compound  theory  remark  result
TiSi2(010) [Cmcm]/cubic Ir(110) junction  r²SCAN+rVV10  -  work of separation 5.24 J/m²; minimum atom–atom distance between film and substrate 2.28 angstrom; contact potential difference (CPD) -0.791 eV
film of cubic TiN(100) on cubic AlP(110)  r²SCAN+rVV10 with HSE06 band edges  this method failed a lab check: a barrier's change between two metals on one substrate  ΦBn 0.712 eV; ΦBp 1.55 eV
orthorhombic Sr3Sn2O7(100)/cubic BaSnO3(100)  r²SCAN+rVV10 with HSE06 band edges  -  valence band lineup (Sr3Sn2O7 measured from BaSnO3) 0.112 eV; conduction band lineup (Sr3Sn2O7 measured from BaSnO3) 1.66 eV
cubic LiZn(100)/layered hexagonal MgMoN2(10-12) junction  r²SCAN+rVV10  -  minimum atom–atom distance between film and substrate 1.90 angstrom; interface dipole barrier -1.15 eV
film of tetragonal CoPt(001) on tetragonal Cu2ZnGeSe4(001)  r²SCAN+rVV10 with HSE06 band edges  this method failed a lab check: a barrier's change between two metals on one substrate  ΦBn 0.192 eV; ΦBp 0.603 eV
YZn on amorphous HfO2  r²SCAN with HSE06 band edges  a learned potential made the glass; doubtful  ΦBp 4.64 eV
orthorhombic Sb2S3(101)/cubic Si(110), fit 3  r²SCAN+rVV10 with HSE06 band edges  -  valence band lineup (Sb2S3 measured from Si) -0.212 eV; conduction band lineup (Sb2S3 measured from Si) 0.457 eV
Cmc21 HfGeTe4(010) on Fd-3m Si(110)  r²SCAN+rVV10  -  work of separation 0.830 J/m²; minimum atom–atom distance between film and substrate 2.65 angstrom; interface dipole barrier -0.762 eV